DFT results

r²SCAN run on Ta2Ni3Si (P63/mmc), (11-20) surface finished: work function φ = 4.63 eV
r²SCAN run on RhSc5(100) (C2/m) finished: surface energy σ = 1.17 J m-2
HSE06 run on La3WO9B (P6_3) finished: calculated E_g^dir = 4.98 eV, calculated SOC-corrected band gap = 4.92 eV, D_calc = 6.61 g/cc, formation energy ΔE_cp relative to the most competing phases = -13 meV atom⁻¹
r²SCAN run on Ga2Cu2Er (I4/mmm) finished: modulus of rigidity = 35 GPa, E-modulus = 95 GPa
HSE06 run on TaO5P (Pnma) finished: calculated band gap = 4.60 eV
r2SCAN+rVV10 run on BaZn2O3 (Immm) finished: D_calc = 6.67 g/cc, formation energy ΔE_cp relative to the most competing phases = 8 meV atom⁻¹, cohesive energy (E_coh) = 4.45 eV atom⁻¹
HSEsol run on Al2SnTe (I-42d) finished: ε(0) = 13.0
r²SCAN run on beta-AlLi5O4 finished: net spin moment = 0.00 μB/atom
r²SCAN run on Ti5In2N3(01-12) (R-3m) finished: work function φ = 3.66 eV
linear response in r2SCAN run on HfSc2S4 (Cmmm) finished: EPC constant λ = 0.72
HSE06 run on ordered ZnTe0.75Se0.25 (P-43m) finished: calculated band gap = 1.98 eV
HSE06 run on catangasite (TaGa3Ca3Si2O14) finished: calculated E_g^dir = 5.98 eV
r2SCAN+rVV10 run on BiGdSr (I4/mmm) finished: net spin moment = 2.75 μB/atom
r²SCAN run on OsK4O6 (R-3c) finished: r2SCAN-BTE κ_l ∥ a at 300 K = 1.02 W m-1 K-1, component of the lattice thermal conductivity tensor along b at 300 K (DFT-r2SCAN, BTE) = 1.02 W m-1 K-1, κ_L along c at 300 K (r2SCAN-BTE) = 1.44 W m-1 K-1, phonon MFP at 50% of cumulative κ_L at 300 K from the Boltzmann transport equation with r2SCAN = 10.1 nm, κ_L (avg., isotopically pure, 300 K, r2SCAN-BTE) = 1.16 W m-1 K-1, relative weight of four-phonon processes in the scattering of heat-conducting phonons at 300 K (r2SCAN Boltzmann transport) = 12.8 %
r²SCAN run on LaMg2Ga4 (Immm) finished: ΔH_f = -0.45 eV atom⁻¹
r2SCAN+rVV10 run on beta-Nb2N finished: width of the hyperbolic energy window = 0.00 eV, C* = 2, lightness in CIE L*a*b* colour space = 79, redness (a*) = 1, colour coordinate b* = 2, minimum plasma energy over polarizations = 3.58 eV
r2SCAN, at 300 K with vibrations run on Fe2Mn3Si3 (P6_3/mcm) finished: r2SCAN volume at 300 K including vibrational effects = 12.33 Å^3/atom
r²SCAN run on W5Ta3 (Im-3m) finished: bulk modulus B = 276 GPa
r²SCAN run on Cu2PdSc2 (I4/mmm) finished: modulus of rigidity = 45 GPa, E-modulus = 119 GPa
r²SCAN run on Sr3MgSi8 (R32) finished: modulus of rigidity = 27 GPa, E-modulus = 72 GPa
r2SCAN+rVV10 run on BaCo2P2 (I4/mmm) finished: ΔH_f = -0.87 eV atom⁻¹
r²SCAN run on LaTi2O5 (Pmmn) finished: largest atom-resolved magnetic moment = 0.26 μ_B, magnetisation μ_0M = 0.00 T, lowest energy among non-FM spin configurations, referenced to FM = -18 meV per magnetic atom
r²SCAN run on Ti6CN2 (P42/mnm), (110) surface finished: work function φ = 3.55 eV
strained cells' stresses (r2SCAN) run on Zn2SiO4 phase III finished: longitudinal (P-wave) modulus fed into AMSET = 138 GPa
r²SCAN run on Ca3Ag2Ga9 (Immm) finished: net spin moment = 0.00 μB/atom
r²SCAN run on Be3Co2 (Cmcm) finished: mean atomic volume = 8.7 Å^3/atom
HSE06 run on GaZn2CuTe4 (I-42m) finished: a-axis lattice thermal conductivity at 300 K (BTE, HSE06) = 10.40 W m-1 K-1, HSE06 phonon thermal conductivity in the b direction at 300 K from Boltzmann transport theory = 10.40 W m-1 K-1, lattice part of the thermal conductivity parallel to c at 300 K (Boltzmann transport theory, HSE06 hybrid DFT) = 10.90 W m-1 K-1, phonon mean-free-path at a normalised accumulated thermal conductivity of 0.5 at 300 K (Peierls–Boltzmann equation, HSE06) = 177.9 nm, directionally averaged lattice thermal conductivity κ_L of the isotopically pure crystal at 300 K from the HSE06 phonon BTE = 10.79 W m-1 K-1, HSE06-BTE ratio of four-phonon to total scattering for heat-conducting modes at T = 300 K = 16.0 %
r²SCAN run on HfBa2O4 (I4/mmm), gap: HSE06, wavelength: 589, thickness: 500 finished: calculated Kane energy E_P of the lowest direct interband transition = 0.51 eV
r2SCAN+U run on Ni2BaF6 (P-31m) (remark: the magnetic order is undecided) finished: largest atom-resolved magnetic moment = 1.75 μ_B, magnetisation μ_0M = 0.34 T, lowest energy among non-FM spin configurations, referenced to FM = 0.0 meV per magnetic atom
HSE06 run on CaSrGe (Pnma) finished: valence-band N_v*K* at the HSE06 level = 4.1, hole mass m_h along the lowest-mass direction with the HSE06 hybrid functional = 0.25 m_0, largest principal hole effective mass (HSE06) = 3.91 m_0, minimum same-k energy spacing between the topmost valence band and the next near the valence band maximum in HSE06 = 0.08 eV, assured N_v*K* for holes (HSE06) = 4.1, assured HSE06 hole DOS effective mass = 1.27 m_0
r2SCAN+U run on MgMo2O7 (Pa-3) finished: bulk modulus B = 31 GPa
r²SCAN run on Ba3SeO6(111) (C2/m) finished: valence band maximum below the vacuum level = 5.27 eV